DFT results

Q: What does r2SCAN meta-GGA give for the (001) surface of CaLa₂Ag₃ (P4/mmm, No. 123) (terminated by half a plane of Ca, with Ag beneath)?
A: The tensile surface stress averaged over directions is -0.1 N/m.

Q: What does r2SCAN meta-GGA give for the (0001) surface of BaNiCo₃O₈ (R3̄m, No. 166) (terminated by half a plane of Ba, with 4 O beneath)?
A: The tensile surface stress averaged over directions is -0.2 N/m.